First-principles data

crystal, system, method, remark, nearest surface Mo distance from adsorbate N [Å], "r_max(N–H), adsorbate-internal bonds [Å]"
NH3 adsorbed on Mo(321) precovered with 14.4 NH per nm², 1.11 nm² cell, rev-vdW-DF2, the search may have missed a lower arrangement of the layer, 2.33, 1.04